Simulation summary

Ho-Cu-Cd compound HoCu4Cd in F-43m, (110) facet, outermost layer half a plane of Cu, subsurface HoCu2Cd; DFT-r2SCAN; azimuthally averaged tensile surface stress: 1.3 N/m